First-principles data

amorphous Ge42Se58 | r2SCAN+rVV10 (remark: a learned potential made the glass) | density: 4.529 g/cm³ | Young's modulus: 22.3 GPa | mean coordination: 2.82 | mean bond length: 2.430 Å | formation energy: -0.168 eV/atom
88.3SnO2–11.7Ga2O3 glass (mol%) | r2SCAN+rVV10 (remark: a learned potential made the glass) | density: 6.435 g/cm³ | Young's modulus: 133 GPa | mean coordination of the cations: 5.70 | mean bond length: 2.043 Å | formation energy: -1.78 eV/atom
67SnO2–25SiO2–8WO3 glass (mol%) | r2SCAN+rVV10 (remark: a learned potential made the glass) | density: 5.482 g/cm³ | Young's modulus: 95.9 GPa | mean coordination of the cations: 5.25 | mean bond length: 1.957 Å | formation energy: -2.03 eV/atom
63.9Al2O3–36.1TiO2 glass (mol%) | r2SCAN+rVV10 (remark: a learned potential made the glass) | density: 3.347 g/cm³ | Young's modulus: 146 GPa | mean coordination of the cations: 4.85 | mean bond length: 1.844 Å | formation energy: -3.23 eV/atom
amorphous Si43Se36S21 | r2SCAN with HSE06's shift (remark: a learned potential made the glass; this method failed a lab check: Tauc gap, between like materials) | calculated Tauc gap: 2.41 eV
Ge38Ga19Se43 glass | r²SCAN (remark: a learned potential made the glass) | static dielectric constant: 18.7
amorphous La46Hf36Si18 oxide | r2SCAN+rVV10 (remark: a learned potential made the glass) | density: 6.717 g/cm³ | Young's modulus: 94.5 GPa | mean coordination of the cations: 6.26 | mean bond length: 2.262 Å | formation energy: -3.63 eV/atom
amorphous Al50La24Si18Ti8 oxide | a learned potential | density: 3.834 g/cm³ | number density: 74.23 atoms/nm³ | mean coordination of the cations: 5.031